Calculated properties

## titanium nitride (Fm-3m, #225), interstitial Na diffusion
r²SCAN results
remark: not checked against measurements
migration barrier (in all three dimensions): 0.75 eV
solution energy at the highest saddle (against bulk Na): 10.62 eV